First-principles data

Si₃₆O₇₅H₆ model of amorphous SiO₂ with a 1:6 OH-to-Si ratio, reaction Si-O + NH3 → Si-NH2 + H-O of one molecule with one Si-O bond, breaking one 1.64 Å bond, chosen for its low saddle-point energy, between an attacked Si with 4 O ligands and a leaving O linking 2 Si at an angle of 120° by PBE0-D3(BJ) on r2SCAN+rVV10 geometries (remark: the same calculation in r2SCAN+rVV10 missed its lab check on reaction energies; the glass is a bond-switching model) → reaction energy ΔE referenced to the isolated molecule and the bare glass, negative if favorable -0.03 eV
elementary step N₂H₄* + O* → NH₂NH* + OH* on Mo(110) by rev-vdW-DF2 (remark: not checked against measurements) → reaction energy E_rxn, non-interacting separate adsorbates -0.13 eV